Q: What does CHGNet 0.3.0 (machine-learned potential) give for manganese aluminate spinel (remark: not the ground state)?
A: The V/N is 10.2 Å^3/atom.

Experimentally, Ta2O5 (phase not stated) has a density of 8.2 g/cm³ (given as specific gravity).
Q: What does GGA-PBEsol give for orthorhombic tantalum pentoxide [No. 25]?
A: The a-axis length is 3.827 Å, the length of lattice vector b is 7.306 Å, the c is 6.183 Å, the density ρ is 8.489 g/cm³, the average nearest-neighbor distance is 1.930 Å and the smallest first-neighbour distance of oxygen is 1.915 Å.

Q: What does MACE-MPA-0 (machine-learned potential) give for calcite-type zinc carbonate (+1.6% biaxial strain in the (0001) plane, other dimensions held)?
A: The ΔE vs. the undeformed cell is 4.716 meV atom⁻¹ and the mean in-plane stress σ$_∥$ (positive = tensile) is 4.624 GPa.

Q: What does GGA-PBEsol give for CuGaPCl [R3m] (+4.5% uniaxial strain along [0001])?
A: The V/N is 20.7 Å^3/atom.